{"compound": "a-InGaZnO4 at a low density of 4.75 g/cm³", "system": "H on metal at an O vacancy holding one H (charge +1)", "method": "DFT (r2SCAN)", "remark": "such values missed their lab check, which had only other elements; a learned potential made the glass; some sites include a lasting rearrangement of the glass", "average absolute value of C_Q(²H) across 24 sites [MHz]": 0.058, "smallest absolute ²H quadrupole coupling constant C_Q among 24 sites [MHz]": 0.028, "largest absolute ²H quadrupole coupling constant C_Q among 24 sites [MHz]": 0.082, "1σ variation over 24 sites in the unsigned ²H NMR quadrupolar coupling C_Q [MHz]": 0.015}
{"compound": "amorphous In-Zn oxide (In:Zn = 1:2)", "system": "H on metal at an O vacancy holding one H (charge +1)", "method": "HSE06 on r²SCAN geometries", "remark": "such values missed their lab check, which had only other elements; a learned potential made the glass; some sites include a lasting rearrangement of the glass", "size of the quadrupole coupling C_Q of ²H, mean over the 6 sites where it's bonded to 2 Zn [MHz]": 0.056, "size of the quadrupole coupling C_Q of ²H, mean over the 3 sites where it's bonded to 3 Zn [MHz]": 0.044}